Task: estimate the HISS result for an undercoordinated Si atom with three Si neighbours near the interface of a La-doped HfO<sub>2</sub>/SiO<sub>2</sub> stack on Si(001) (0.7 Å into the Si from interface 1, the upper (001) face of Si against SiO2, Fermi level at the VBM of Si, against H2 molecules) (remark: one site in one model; not checked against measurements).
Answer: defect formation energy with the hydrogen-passivated site as the starting structure, charge +1 1.01 eV, defect formation energy with the hydrogen-passivated site as the starting structure, charge 0 1.15 eV and defect formation energy with the hydrogen-passivated site as the starting structure, charge -1 2.37 eV